| formula | system | method | remark | ε(+3/+2) − E<sub>VBM</sub>, a-HfO<sub>2</sub> [eV] |
|---|---|---|---|---|
| missing O atom with S added, near the boundary of amorphous HfO<sub>2</sub> on amorphous SiO<sub>2</sub> | 0.3 Å into the amorphous HfO2 from interface 1 | TASK | one site in one model; a metastable level in HSE06; the glass itself may hold the carrier; includes a wider rearrangement of the stack; an unsure charge correction; the same calculation in HSE06 missed its lab check | 0.79 |